First-principles data

[HSE06 ΔSCF on r2SCAN+rVV10 geometries] amorphous SiO2 surface with OH at an areal density of 4.1 nm⁻², C atom (bonded to 3 H and N; one of 8 alike) of intact adsorbed Zr(NMe2)4, adsorbed at a surface density of 0.69 × 10¹⁴ per cm² (remark: its lab check passed, but had no case like this; one small patch, and a learned potential made the glass; the surface is metastable, as it has a lower form; at best metastable, as a reacted form is lower): C 1s binding energy (referenced to the vacuum level of the adsorbate-free surface, calibrated to one measured line) = 290.77 eV
[DFT (r2SCAN)] F interstitial in an amorphous In-Ga mixed oxide (In:Ga = 3:1 by moles of metal), site where it relaxes to a fluoride ion in the -1 charge state, F coordinated to Ga (1.86 Å) and In (2.55 Å), Fermi level at the CBM, relative to ½F2 (remark: a learned potential made the glass; not checked against measurements; one site in one model): defect formation energy, q = -1 = -2.85 eV
[DFT (r2SCAN)] amorphous In-Ga-Zn oxide (In:Ga:Zn = 3:1:1), O atom (bonded to 3 In and 1 Zn; 3.42 Å from the defect) at an O vacancy holding two H (charge 0; as two H on metals; the missing O was bonded to 2 In and 2 Zn; nearest metals Zn at 1.9 Å, In at 2.2 Å, Zn at 2.5 Å, In at 2.5 Å and Zn at 3.0 Å) (remark: such values missed their lab check; a learned potential made the glass): NQCC C_Q for ¹⁷O = 1.69 MHz, electric field gradient asymmetry parameter = 0.46
[DFT (r2SCAN)] amorphous phase of In-Ga-Zn-O with 4:1:1 cation stoichiometry, In atom (bonded to 5 O; 3.60 Å from the defect) at interstitial H (charge -1; as H on metal; nearest metals In at 1.8 Å, In at 2.5 Å, In at 2.9 Å, Zn at 3.3 Å and Zn at 3.5 Å) (remark: not checked against measurements; a learned potential made the glass; usually not the lowest form at this charge; includes a lasting rearrangement of the glass; without the cell's charged background, about 0.2 eV higher per unit of positive charge; with the core hole its sign may differ): In 1s binding energy shift in the initial-state approximation, relative to the In mean in the pristine film = 0.03 eV, initial-state contribution to the In 1s binding energy shift, referenced to the same atom with no defect present = 0.05 eV
[ωB97M-V/SMD//B3LYP-D4] neutral aqueous hydrolysis of MoO2(OH)–OMoO2OH (a cluster mimicking MoO3) at the Mo–O bond, microsolvated by 3 additional waters, hydrolysis in pure water (remark: this method missed its lab check; rough, as its top isn't a saddle; the metal has fewer neighbors than in many solids, so may react far more easily than its film; the metal may hold too few waters; ωB97M-V's barriers on metals are below measured ones; forms with a further bridge, which can be much lower, were left out): contribution of the gas-phase electronic energy to Δ‡G at T = 25 °C = -21.5 kJ mol⁻¹, continuum solvation contribution to ΔG‡ at 25 °C = -20.3 kJ mol⁻¹, zero-point energy contribution to the Gibbs free energy of activation at 25 °C = 12.8 kJ mol⁻¹, thermal contribution to the activation enthalpy (excluding zero-point energy) at 25 °C = -6.3 kJ mol⁻¹, entropy term (-TΔS) of the free energy barrier at 25 °C = 60.7 kJ mol⁻¹
[DFT (r2SCAN)] Ca5Ir (Pnma, orthorhombic), c < a < b setting: length of lattice vector a = 7.628 angstrom, lattice constant b = 15.745 angstrom, cell parameter along the c axis = 6.797 angstrom
[DD-PBE0 on HSE06 geometries] 4H-silicon carbide (P6_3mc, hexagonal), H–vacancy defect pair (H_{i}–V_{Si}), 4H polytype, charge -2, spin 1/2, on the quasi-cubic site of Si, about C1 symmetry, nucleus: C with 3 Si at 1.83 to 1.84 Å, with the most spin: ¹³C isotropic hyperfine parameter a_iso = 99.3 MHz, dipolar ¹³C hyperfine coupling constant T (A∥ = a_iso + 2T) = 57.2 MHz, atomic spin population (Voronoi partitioning) = 0.640 electrons
[CCSD(T)//ωB97X-D3(BJ)] unimolecular gas-phase decomposition of Mo(NH2)4 to Mo(NH2)3 + NH2 (remark: not checked against measurements): D_0 = 3.00 eV
[B2GP-PLYP-D3(BJ)//ωB97X-D3(BJ)] gas-phase dissociative ionization e⁻ + MoCl3(NEtMe) → MoCl2(NEtMe) + Cl⁺ + 2 e⁻ (remark: not checked against measurements): minimum energy thermochemically required for the reaction at 0 K = 16.42 eV
[ωB97X-D3(BJ)] reaction BCl3(g) + SiH2Cl2(g) → BCl2SiHCl2(g) + HCl(g): length of the first reactant's boron–chlorine bond undergoing reaction = 1.74 angstrom, Mayer bond index for the B-Cl bond that reacts in the first reactant = 1.33, B partial charge in the first reactant (Hirshfeld scheme) = 0.16 e, bond distance d(H–Si) (reactant 2, reacting bond) = 1.47 angstrom, second-reactant Mayer bond order for the H–Si bond that undergoes reaction = 0.94
[RPBE//rev-vdW-DF2] C2H4 adsorbed on the Al/Rh termination of RhAl(110) (remark: the same calculation in rev-vdW-DF2 missed its lab check): adsorption energy, with more negative values meaning stronger binding = -0.45 eV, formation energy ΔEf with respect to gaseous CH4 and H2 = 1.97 eV
[PBEsol on r2SCAN+rVV10 geometries] orthorhombic (Pca2_1) Hf0.5Zr0.5O2(001) ferroelectric capacitor with Mo(110) electrodes at zero bias, 8 cation planes thick, ordered alloy, bcc Mo strained to fit the film, abrupt single-domain model, polarization counted from cubic fluorite, polarized from bottom to top, with one O vacancy in the outermost layer at the top interface, one per 79 Å², neutral cell (remark: not checked against measurements): ΔE_vac (ref. O2, 0 K, uncorrected) = 4.02 eV
[PBEsol (partly with r2SCAN force constants) + T-matrix and Boltzmann transport] wurtzite ZnO (P63mc), As on Zn's site, charge +1, no free-carrier scattering, 1e20 defects/cm³ (remark: the same calculation in r2SCAN missed its lab check on dopants that give free carriers; the defect's scattering is probably a little low; rough, as an atom is too loosely held to be harmonic; rough, as it relaxed to another structure than r2SCAN's; that move may be an artifact of one k-point): ⟨τph-def⁻¹⟩ at 1.5 THz = 84 ns⁻¹, ⟨τph-def⁻¹⟩ at 2 THz = 48 ns⁻¹, ⟨τph-def⁻¹⟩ at 3 THz = 55 ns⁻¹, ⟨τph-def⁻¹⟩ at 4 THz = 51 ns⁻¹
[r2SCAN+rVV10] amorphous Al2SiO5, reaction Al-O + H2O → Al-OH + H-O of one molecule with one Al-O bond, at one 1.87 Å bond picked as typical, with the attacked Al bonded to 5 O, and the leaving O to 4 Al at angles of 84°, 123° and 138° to the bond, with the molecule beside it, before it reacts (remark: a learned potential made the glass; other bonds change too): Al–O distance (attacked atom to leaving atom) = 1.85 angstrom, Al(attacked)–O(molecule) distance = 3.30 angstrom, interatomic distance between the reacting molecule's O and the migrating H = 1.00 angstrom, distance of the transferred hydrogen atom from the leaving oxygen atom = 2.44 angstrom
[TASK on r2SCAN geometries] N-substituted 4H-SiC (P63mc, 2.08% of C atoms replaced, dopant density 1.0×10²¹ cm⁻³), ordered array of neutral impurities on quasi-cubic (k) sites, 4 nearest-neighbor Si, pure host's r2SCAN lattice, local symmetry 3m, spin-orbit coupling neglected (remark: not checked against measurements; another form is close in energy, and other methods may prefer it): Fermi level relative to the conduction band minimum in the rigid-band model of the undoped host with the same number of electrons = 0.380 eV, N(EF) of the undoped host with rigid bands filled to the same electron concentration = 6.1e+21 per eV per cm³
[DFT (PBEsol)] diffusion of the Mo vacancy along the coincidence interface of tetragonal MoSi2(110) with N-terminated wurtzite AlN(000-1), 4:9 lattice match, 0.1° rotation, strains of -2.8% and -3.1% in AlN (remark: the same calculation in r2SCAN missed its lab check; an idealized interface): migration activation energy Ea,m parallel to [-111] = 2.42 eV, activation energy for in-plane migration normal to [-111] = 2.42 eV, lowest activation energy for migration along the boundary minus that in the bulk = -3.20 eV, migration barrier in the easiest direction minus the bulk's, plus the segregation energy = -5.44 eV
[r2SCAN+rVV10] NH2/NH-terminated amorphous Si3N4 (4.3 NH2/nm², 4.3 NH/nm²), reaction [C5H7O2]* + MoO2Br2 → Br* + [C5H7O2]MoO2Br at a full inhibitor layer of acetylacetone (enol) (bound by Hacac + NH2* → C5H7O2* + NH3; 3.4 per nm²), 1.16 nm² surface unit cell (remark: not checked against measurements; its edge-sharing tetrahedra may be unusually reactive; one patch of a glass that a learned potential made; the slab has a lower form): energy of the adsorbed products relative to the separated reactants = -0.74 eV, ΔEr for non-interacting reactants going to non-interacting products = 0.13 eV
[r2SCAN-D4//ωB97X-D3(BJ)] the gas-phase dissociation Ni(CO)2(NH3) → Ni(CO)(NH3) + CO (remark: not checked against measurements): D_0 = 1.56 eV
[DFT (r2SCAN)] low-density non-crystalline InGaZnO4 (mass density 5.53 g/cm³), Zn atom (bonded to 4 O; 3.70 Å from the defect) at interstitial H (charge +1; as a hydroxyl; nearest metals Zn at 2.4 Å, Ga at 2.6 Å, Ga at 2.6 Å, In at 3.1 Å and Zn at 3.2 Å) (remark: such values missed their lab check; a learned potential made the glass): zinc-67 quadrupolar coupling C_Q = -21.4 MHz, electric field gradient asymmetry parameter = 0.85
[PBE0-D3(BJ)//ωB97X-D3(BJ)] gas-phase dissociative electron attachment e⁻ + SiMe(OEt)3 → SiMe(OEt)2 + OEt⁻ (remark: not checked against measurements): minimum energy thermochemically required for the reaction at 0 K = 3.45 eV
[ωB97M-V//ωB97X-D3(BJ)] gaseous WF4(NCO), name: tetrafluoro(isocyanato)tungsten (remark: not checked against measurements): adiabatic ionisation energy = 8.51 eV
[ωB97M-V/SMD//B3LYP-D4] aqueous oxidation of the Ge-Ge bond of GeH3-GeH3 (a cluster model of germanium) by H2O2, microsolvated by 3 additional waters, 1 mol/L etchant, concerted oxidation (remark: this method missed its lab check; probably too high, as this functional overestimates saddles with a long O-O bond): electronic energy of the transition state relative to the separated reactants (2 Ge-O bonds form, Ge-Ge breaks, O-O breaks and 4 H transfers) = 137.5 kJ/mol
[PBEsol + Boltzmann transport] hcp Ru(10-10) roughened by 0.5 monolayer of its own atoms on random lattice sites and then with 7.6 O atoms per nm², deposited at random and annealed, mean of 2 samples, cut with its top layer 0.78 Å above the next, 92 Å² surface cell (remark: the same calculation in r2SCAN missed its lab check): degree of diffuse electron scattering, 1 - p (0 when purely specular) = 0.829, Δρ·d per surface, thick-film limit, averaged over current directions = 5.62 μΩ cm nm, resistivity size-effect coefficient per surface, Δρ × t, thick-film limit, transport along [1-210] = 7.71 μΩ cm nm, resistivity size-effect coefficient per surface, Δρ × t, thick-film limit, transport along [0001] = 3.54 μΩ cm nm
[ωB97M-V//r2SCAN+rVV10] B2H6 adsorbed on bare bixbyite-structured In2O3(111), coverage 0.56 × 10¹⁴ cm⁻², molecular state (remark: not checked against measurements; at best metastable, as a reacted form is lower in r2SCAN+rVV10): Ead (negative values indicate attraction to the surface) = -0.58 eV